AgYO2 in P6_3/mmc, hexagonal | PBE (remark: without LO-TO splitting) | highest-frequency Γ mode without LO–TO splitting 621 cm^-1
Zn2TeS in P-4m2, tetragonal | PBEsol (remark: without LO-TO splitting) | highest-frequency Γ mode without LO–TO splitting 266 cm^-1